## electron-induced heterolytic cleavage SbO2Br → SbO2⁺ + Br⁻ in the gas phase
r2SCAN-D4//ωB97X-D3(BJ) results
remark: not checked against measurements; a ground state's spin is unsure
reaction threshold energy from thermochemistry at 0 K: 8.80 eV

## MoO2(NH2)⁻ + Cl dissociation channel of electron attachment to an isolated MoO2Cl(NH2) molecule
PBE0-D3(BJ)//ωB97X-D3(BJ) results
remark: not checked against measurements
reaction threshold energy from thermochemistry at 0 K: 2.80 eV

## the gas-phase ion-pair formation e⁻ + SbCl5 → SbCl4⁺ + Cl⁻ + e⁻
CCSD(T)//ωB97X-D3(BJ) results
remark: not checked against measurements
reaction threshold energy from thermochemistry at 0 K: 7.05 eV

## gas-phase dissociative electron attachment e⁻ + SiMe3(OiPr) → SiMe2(OiPr)⁻ + CH3
B2GP-PLYP-D3(BJ)//ωB97X-D3(BJ) results
remark: not checked against measurements
reaction threshold energy from thermochemistry at 0 K: 2.99 eV

## GaFCl⁻ + Cl dissociation channel of electron attachment to an isolated GaFCl2 molecule
r2SCAN-D4//ωB97X-D3(BJ) results
remark: not checked against measurements
reaction threshold energy from thermochemistry at 0 K: 1.20 eV

## gas-phase CO⁺ formation via e⁻ + FeBr2(CO)4 → FeBr2(CO)3 + CO⁺ + 2e⁻
ωB97M-V//ωB97X-D3(BJ) results
remark: not checked against measurements; a ground state's spin is unsure
reaction threshold energy from thermochemistry at 0 K: 14.92 eV

## ion-pair dissociation of gaseous Ga(PH3) into Ga⁻ and PH3⁺ by electron impact
CCSD(T)//ωB97X-D3(BJ) results
remark: not checked against measurements; an atom's spin-orbit lowering may be too small
reaction threshold energy from thermochemistry at 0 K: 9.71 eV

## loss of H⁻ from SiHF2Cl on gas-phase electron attachment to leave neutral SiF2Cl
PBE0-D3(BJ)//ωB97X-D3(BJ) results
remark: not checked against measurements
reaction threshold energy from thermochemistry at 0 K: 3.33 eV

## the gas-phase dissociative electron attachment e⁻ + Ni(MeCp)(OH) → Ni(OH)⁻ + MeCp
r2SCAN-D4//ωB97X-D3(BJ) results
remark: not checked against measurements; a ground state's spin is unsure
reaction threshold energy from thermochemistry at 0 K: 2.44 eV

## loss of O⁻ from FeOCl on gas-phase electron attachment to leave neutral FeCl
B2GP-PLYP-D3(BJ)//ωB97X-D3(BJ) results
remark: not checked against measurements; a ground state's spin is unsure
reaction threshold energy from thermochemistry at 0 K: 3.25 eV

## the gas-phase dissociative ionization e⁻ + SiHCl2Br → SiHCl2⁺ + Br + 2 e⁻
PBE0-D3(BJ)//ωB97X-D3(BJ) results
remark: not checked against measurements
reaction threshold energy from thermochemistry at 0 K: 11.79 eV

## gas-phase dissociative electron attachment e⁻ + AlMe2(OtBu) → AlMe(OtBu)⁻ + CH3
ωB97M-V//ωB97X-D3(BJ) results
remark: not checked against measurements
reaction threshold energy from thermochemistry at 0 K: 2.51 eV

## gas-phase dissociative electron attachment e⁻ + i-C3F7 → CF3CF⁻ + CF3, parent molecule: heptafluoroisopropyl radical
ωB97M-V//ωB97X-D3(BJ) results
remark: not checked against measurements
reaction threshold energy from thermochemistry at 0 K: 1.93 eV

## electron-induced heterolytic cleavage HCHO → CH2⁺ + O⁻ in the gas phase
r2SCAN-D4//ωB97X-D3(BJ) results
remark: not checked against measurements
reaction threshold energy from thermochemistry at 0 K: 16.50 eV

## loss of Br⁻ from ReO2Br on gas-phase electron attachment to leave neutral ReO2
B2GP-PLYP-D3(BJ)//ωB97X-D3(BJ) results
remark: not checked against measurements
reaction threshold energy from thermochemistry at 0 K: 1.15 eV

## gas-phase dissociative ionization e⁻ + PHEt → PH + C2H5⁺ + 2 e⁻
ωB97M-V//ωB97X-D3(BJ) results
remark: not checked against measurements
reaction threshold energy from thermochemistry at 0 K: 10.79 eV

## gas-phase dissociative electron attachment e⁻ + Cu(OH)(dmap) → Cu(dmap)⁻ + OH, dmap: 1-dimethylamino-2-propoxo
B2GP-PLYP-D3(BJ)//ωB97X-D3(BJ) results
remark: not checked against measurements
reaction threshold energy from thermochemistry at 0 K: 2.39 eV

## the gas-phase dissociative electron attachment e⁻ + AsMe2(NHMe) → AsMe(NHMe)⁻ + CH3
r2SCAN-D4//ωB97X-D3(BJ) results
remark: not checked against measurements
reaction threshold energy from thermochemistry at 0 K: 1.84 eV

## gas-phase dissociative ionization e⁻ + InF3(thf) → InF2(thf)⁺ + F + 2 e⁻, thf: tetrahydrofuran
r2SCAN-D4//ωB97X-D3(BJ) results
remark: not checked against measurements
reaction threshold energy from thermochemistry at 0 K: 11.96 eV

## loss of Cl⁻ from InCl(AsH3) on gas-phase electron attachment to leave neutral In(AsH3)
B2GP-PLYP-D3(BJ)//ωB97X-D3(BJ) results
remark: not checked against measurements
reaction threshold energy from thermochemistry at 0 K: 0.98 eV

## electron-induced heterolytic cleavage RuCl(CO)3 → Ru(CO)3⁺ + Cl⁻ in the gas phase
B2GP-PLYP-D3(BJ)//ωB97X-D3(BJ) results
remark: not checked against measurements
reaction threshold energy from thermochemistry at 0 K: 7.52 eV

## dissociative ionization of gaseous VO(OH) to VO⁺ + OH + 2e⁻ by electron impact
ωB97M-V//ωB97X-D3(BJ) results
remark: not checked against measurements
reaction threshold energy from thermochemistry at 0 K: 11.76 eV

## loss of Cl⁻ from SiCl3(OH) on gas-phase electron attachment to leave neutral SiCl2(OH)
CCSD(T)//ωB97X-D3(BJ) results
remark: not checked against measurements
reaction threshold energy from thermochemistry at 0 K: 1.29 eV

## loss of Br⁻ from RhCl2Br on gas-phase electron attachment to leave neutral RhCl2
ωB97M-V//ωB97X-D3(BJ) results
remark: not checked against measurements; a ground state's spin is unsure
reaction threshold energy from thermochemistry at 0 K: -1.81 eV